At the MACE-MPA-0 (machine-learned potential) level, Ca₂GeP₂ [Cmc2₁] (remark: without LO-TO splitting) shows a highest optical phonon frequency at Γ of 279 1/cm.
According to MVS, a thin film exposing the (010) face of OsTe₂ (ca. 13 Å thick, outermost tellurium exchanged for sulfur) has a work function φ of 4.75 eV.
At the HISS level, a neutral Te monovacancy (VTe) (site 3 of 3) in Ag₂AlTe₃ [Cc] (36-atom simulation cell) shows a N(E) within ~0.4 eV of EF of 0.351 states/eV per atom.
At the hybrid DFT (HSE06) level, neutral Ni on the Ti site (NiTi) in TiNi₂Al [P6₃/mmc] (supercell size: 32 atoms, reference: pure elements) (remark: doubtful: it includes the strain energy of another functional's geometry) shows a formation energy of 2.21 eV.
According to DFT (r2SCAN), the (10-11) Sr₂Ca₂Zn₃ surface [R-3m] (film 8.9 angstroms in thickness) has a N(E) within ~0.2 eV of EF of 0.639 states/eV per atom.
At the BEEF-vdW level, Y₂Pt₄InGe₃ [C222] shows a N(E) within ~0.4 eV of EF of 0.538 states/eV per atom.
According to DFT (r2SCAN), In2AlGaO6 [Cm] (remark: doubtful: it includes the strain energy of another functional's geometry) has an alloy formation enthalpy from the Cmc21 parent compounds InGaO₃ and InAlO₃ of 2.381 meV/atom.
At the DFT (r2SCAN) level, a substitutional Co impurity at the Fe site (CoFe) in Fe₂MnSnN [P4/mmm] (on 1 of 12 sublattice sites) (remark: doubtful) shows a ΔE_sub of -0.05 eV.
According to DFT (r2SCAN), a substitutional Mo impurity at the W site (MoW) in double perovskite Ca₂MnWO₆ (on 1 of 4 sublattice sites) (remark: not the ground state) has a lattice parameter along the a axis of 5.427 Å, a b-axis lattice constant of 5.647 Å, a lattice parameter c of 9.450 Å, a ⟨d⟩ from the doped site to its 6 NNs of 1.932 Å and a change in cell volume per atom of -0.364 %.
According to PBEsol+DMFT, a substitutional Cr impurity at the Mn site (CrMn) in MnGa₄ [R-3m] (on 1 of 6 sublattice sites) has a max. long-lived d moment (PM state) of 0.609 μ_B and a max. instantaneous d moment of 1.976 μ_B.
At the r2SCAN+D3(BJ) level, I substituting for Se in 2H-TaSe2 [P63/mmc] (1 in 16) (remark: doubtful: the cells may differ in a second way, such as a distortion that only some of them made, so their differences needn't come from the stated change) shows a ΔE_sub of -0.05 eV.
At the DFT (PBEsol) level, the (0001) MnPt₂Ni₉ surface [P-3m1] (film 6.2 angstroms in thickness) shows a N(E) within ~0.2 eV of EF of 1.476 states/eV per atom and a maximum local spin moment of 3.402 μ_B.